DFT results

We ran TASK on Hf2Zr3Se10 (C2/m) and found that its hole effective mass (harmonic mean over directions) is 0.310 mₑ. We ran DFT-r2SCAN on Sc substituting for Sr in SrCaAg2 (P4/mmm) (1 in 8) and found that its average DOS within approximately ±0.4 eV of the Fermi level is 0.660 states/eV per atom. We ran MACE-MPA-0 (machine-learned potential) on TaH2 (No. 225) and found that its enthalpy of formation is -0.2 eV/atom. We ran DFT-HSE06 on calcium on the barium site (Ca(Ba)) (10-fold site) in Ba3SiO5 (No. 140) (1 out of 12) (remark: doubtful: the cell isn't fully relaxed) and found that its computed largest energy gap near the Fermi level is 5.321 eV and its computed energy separation between the highest filled and lowest empty states is 5.321 eV. When the In2ZrF6(010) surface (No. 12) (3.9 Å slab) is calculated with DFT-HSE06, the E_vac − E_CBM is 2.7 eV. We ran HLE17 on HfWMo2Si8 (No. 65) and found that its average DOS within approximately ±0.4 eV of the Fermi level is 0.235 states/eV per atom. We ran DFT-HSE06 on the (100) surface of Cd3Hg2SeTe4 (Imm2) (4.6 Å film) and found that its computed band-gap energy is 2.2 eV. We ran DFT-r2SCAN on the Pd4BiAs3(100) surface (No. 44) (9.7 Å slab) and found that its average DOS within approximately ±0.2 eV of the Fermi level is 0.341 states/eV per atom. When the Zn3STe2(010) surface (No. 44) (12.4 Å slab) is calculated with HISS (remark: doubtful: it includes the strain energy of another functional's geometry), the surface energy per unit area is 0.3 J m-2. We ran DFT-PBEsol on a neutral O interstitial in Cu2Cr3SbSe8 (R-3m) (28-atom cell) and found that its maximum atomic displacement in the host lattice is 0.492 Å. When a neutral Hf vacancy (next to 3 S and 3 Se) in Hf2TiSSe5 (P3m1) (36-atom cell) is calculated with r²SCAN+D3(BJ) (remark: doubtful: the cell, or its vacuum, may be too small for this result), the avg. 1NN radial relaxation around the defect (+ outward, − inward) is 0.217 Å and the maximum atomic displacement in the host lattice is 1.075 Å. When Ti2NbGe6 (No. 21) is calculated with r²SCAN+D3(BJ), the mean atomic volume is 16 A^3/atom. When La8P4Se2S (No. 12) is calculated with DFT-r2SCAN, the mean atomic volume is 29 A^3/atom. We ran DFT (LDA) on a neutral yttrium antisite on the aluminum site (Y(Al)) (next to 5 Al, 2 Y and 3 Zn) in Y3Zn4Al7 (No. 2) (28-atom supercell, referenced to the pure elements) (remark: doubtful: it includes the strain energy of another functional's geometry) and found that its E_f is 1.0 eV. We ran DFT-PBEsol on niobium on the tin site (Nb(Sn)) in BaHgSnS4 (No. 40) (1 out of 4) (remark: doubtful: the moment doesn't fit the electron count, so bands are partly filled on this k-mesh) and found that its total spin magnetic moment of the cell is 0.646 Bohr magnetons and its largest local magnetic moment (spin contribution) is 0.226 Bohr magnetons. We ran PET-OMat-S (machine-learned potential) on silicon on the germanium site (Si(Ge)) in Mg2GeO4 (No. 227) (1 out of 8) and found that its substitution energy E_sub is -2.9 eV.